{"compound": "BaMg2AgGa", "space_group": "I4mm", "method": "r²SCAN", "density of states N(E) averaged over approximately E_F ± 0.4 eV [states/eV per atom]": 0.602}
{"compound": "Pd₆CoMg", "space_group": "P4/mmm, No. 123", "system": "Ni(Pd) defect (next to 4 Mg and 8 Pd), 1 in 24", "method": "BEEF-vdW", "density of states N(E) averaged over approximately E_F ± 0.4 eV [states/eV per atom]": 1.061, "spin polarization near the Fermi level [%]": -39.03, "M_tot per cell [Bohr magnetons]": 13.04, "largest on-site spin moment [Bohr magnetons]": 2.005}
{"compound": "Hf₃Co₂Ge₄", "space_group": "C2/m, No. 12", "system": "Si(Ge) defect (3-fold site), 1 in 16", "method": "r2SCAN+rVV10", "remark": "doubtful: the cells may be in different spin or electronic states, so their differences needn't come from the stated change", "density of states N(E) averaged over approximately E_F ± 0.4 eV [states/eV per atom]": 0.397, "M_tot per cell [Bohr magnetons]": 6.62}
{"compound": "ordered Ta₂.₅Nb₀.₅Si₂", "space_group": "P4/m, No. 83", "method": "r²SCAN", "density of states N(E) averaged over approximately E_F ± 0.4 eV [states/eV per atom]": 0.500, "G_Hill [GPa]": 124.2, "modulus of elasticity (Hill average) [GPa]": 313.7, "excess enthalpy over a mechanical mixture of P4/mbm Nb₃Si₂ and P4/mbm Ta₃Si₂ [meV atom⁻¹]": 7.807, "Poisson's ratio ν_H in the Hill approximation": 0.263, "longitudinal acoustic velocity (polycrystalline average) [km s⁻¹]": 5.734}
{"compound": "ordered BaIn₃.₅Al₀.₅", "space_group": "C222, No. 21", "system": "Pb(In) defect (site 1 of 5), 1 in 21", "method": "BLYP", "density of states N(E) averaged over approximately E_F ± 0.4 eV [states/eV per atom]": 0.329}
{"compound": "SrPt3P", "space_group": "C2/m", "method": "HSE06", "remark": "doubtful: the cell's symmetry or starting geometry may have kept it from a lower structure", "density of states N(E) averaged over approximately E_F ± 0.4 eV [states/eV per atom]": 0.318}
{"compound": "Ru₂SrGeP", "space_group": "I4mm, No. 107", "system": "Ca(Sr) defect, 20% Ca", "method": "PBEsol", "density of states N(E) averaged over approximately E_F ± 0.4 eV [states/eV per atom]": 0.466}
{"compound": "GaPdY₂", "space_group": "Fm-3m, No. 225", "system": "neutral Pd(Ga) defect, 32-atom cell", "method": "PBEsol", "density of states N(E) averaged over approximately E_F ± 0.4 eV [states/eV per atom]": 0.649}